Computed values

According to r²SCAN, V3GaCoSe8 in R3m, No. 160 has a volume of 20.5 Å³ per atom.
According to HSE06 + spin-orbit coupling, n-type carriers in ordered AlSb0.25As0.75 in P-43m, No. 215 has a highest power factor over relaxation time (with a coefficient of at least 100 microvolt per K, 900 K) of 9.0 ×10¹⁰ W/(m K² s).